Compound  Space group  Theory  E_f [eV per atom]  experiment
ScSeCl  P3m1  rev-vdW-DF2  -1.95  -
Rb2TeI2Cl4  C2/m  DFT (r2SCAN)  -1.27  -
molybdenum osmium carbide Mo2Os7C  P-6m2  DFT (r2SCAN)  0.02  -
GaAlCl4  Pnma  r2SCAN+D4  -1.51  -
aluminum trifluoride (AlF3)  I4_132  r2SCAN+rVV10  -3.75  AlF3 (R-3c): formation enthalpy -1510.4 kJ/mol (single crystal, 298.15 K, fluorine combustion calorimetry)
zinc-blende cadmium(II) selenide  F-43m  r2SCAN+D4  -0.75  CdSe (P63mc): formation enthalpy -32.6 kcal/mol (300 K)
AuCu3-type Sn3Th  -  DFT (PBEsol)  -0.50  -
Ca2CuH6  Fm-3m  DFT (r2SCAN)  -0.35  -
Ba2ZrSi2O8  P4bm  DFT (r2SCAN)  -3.33  -
RaInPbH  Pmn21  r2SCAN+rVV10  -0.46  -
monoclinic bismuth scandium oxide  -  hybrid DFT (HSE06)  -2.39  -
Bi2BrCl7  Imm2  r2SCAN+rVV10  -0.94  -
Ti-Cu-Zn compound TiCuZn2  P4/mmm  r2SCAN+rVV10  -0.14  -
3R β-indium sesquiselenide  -  DFT (r2SCAN)  -0.66  In2Se3 (phase not stated): formation enthalpy -82.2 kcal/mol (298 K, combustion calorimetry)
yttrium gallium oxide Y3GaO6  Cmc2_1  DFT (r2SCAN)  -3.45  -
HfTeI  P-1  r2SCAN+rVV10  -0.89  -
cesium gallium hydride CsGaH3  R-3m  DFT (r2SCAN)  -0.28  -
hafnium oxysulfide (HfOS)  P2_13  r2SCAN+rVV10  -2.85  -
Ba3Pd2Bi2S  P63/mmc  DFT (r2SCAN)  -1.23  -
NaLi(NO3)2  Pc  DFT (r2SCAN)  -1.00  -
lithium nitrate (LiNO3)  R-3c  DFT (r2SCAN)  -1.03  formation enthalpy -482.2 kJ/mol (298 K)
NbS2Cl2  C2/m  DFT (r2SCAN)  -1.24  -
filled skutterudite Pt4SrGe12  -  DFT (r2SCAN)  -0.35  -
Ir2BaBP  P4/nmm  DFT (r2SCAN)  -0.81  -